| crystal | space group | system | theory | remark | result |
|---|---|---|---|---|---|
| β-Ga2O3 | C2/m | C on O's site next to interstitial H, on the O site with 3 Ga neighbours at a mean 1.91 Å, net spin 1 μB at charge 0 and 0 μB at charge -1 | DFT (r2SCAN) | one charge is never the lowest (negative U); such barriers missed their lab check, and real ones can be far lower | classical electron capture barrier at charge 0 from the configuration coordinate diagram 0.02 eV; Marcus barrier for electron capture in charge state 0 0.02 eV |
| corundum (Al$_2$O$_3$) | - | Hg$_{\mathrm{Al}}$, N↑ − N↓ equivalent to 1 μB at q = -2 and 0 μB at q = -3 | DFT (r2SCAN) | such barriers missed their lab check, and real ones can be far lower | classical electron capture barrier at charge -2 from the configuration coordinate diagram 0.10 eV; Marcus barrier for electron capture in charge state -2 0.10 eV |